Crystal & System & Theory & Remark & Result \\
\hline
amorphous multicomponent oxide with In, Ga and Zn cations in a mole ratio of 1:4:1 & O atom (bonded to 3 Ga; 3.20 Å from the defect) at an O vacancy (charge +2; the missing O was bonded to 1 In, 1 Ga and 1 Zn; nearest metals Zn at 2.2 Å, In at 2.4 Å, Ga at 2.7 Å, Ga at 3.2 Å and Ga at 3.8 Å) & LAK on r2SCAN geometries & such values missed their lab check; a learned potential made the glass & NQCC C_Q for ¹⁷O 5.74 MHz \\
fluorinated monoclinic HfO2(-111), with 18.3 F per nm² & C atom (bonded to 2 O and C) of intact adsorbed EtCOOH, coverage 0.76 per nm² & r2SCAN ΔSCF on r2SCAN+rVV10 geometries & not checked against measurements; the surface is metastable, as it has a lower form; a bond of the surface opens; less sure, as electrons probably drifted into a level that the hole pulls down & core-level shift of C 1s with respect to the C bonded to 2 O and C in gaseous propanoic acid 1.07 eV; final-state (screening) part of the C 1s shift (relative to C bonded to 2 O and C in gaseous EtCOOH) -1.45 eV \\